DFT results

[LAK] Ag₄B₃C (P6̄m2) (remark: doubtful: it includes the strain energy of another functional's geometry): energy of mixing from AgB and AgC in the P63/mmc structure = -27.21 meV/atom